O vacancy near the interface of HfO2/SiO2 on Si(001) (model 2), 1.6 Å into amorphous SiO$_{2}$ from interface 3 (second SiO$_{2}$/HfO$_{2}$ interface), site bonded to 1 Hf and 2 Si by HSE06 (remark: one site in one model; one charge is only metastable; the defect moves or rebonds away from this site; not converged with the cell's size; this method missed its lab check) -> +2/+1 trap level above the silicon valence band edge 1.20 eV, separation of the Si conduction-band bottom from the +2/+1 charge-state transition level, E$_{CBM}$ − ε -0.07 eV, +2/+1 CTL referenced to the VBM of amorphous HfO$_{2}$ 3.94 eV, CTL (+2/+1) depth below the a-HfO$_{2}$ CBM 1.61 eV, +2/+1 CTL referenced to the VBM of amorphous SiO$_{2}$ 4.81 eV, CTL (+2/+1) depth below the a-SiO$_{2}$ CBM 2.66 eV
silicon vacancy close to the Si(111)/Si$_{3}$N$_{4}$ interface, 7.0 Å into Si from interface 1, 4-fold Si-coordinated site by r2SCAN (remark: one site in one model; one charge is only metastable; a nearby site is lower; a lower state of another sort isn't counted; not converged with the cell's size; the same calculation in HSE06 missed its lab check) -> -1/-2 trap level above the silicon valence band edge 0.92 eV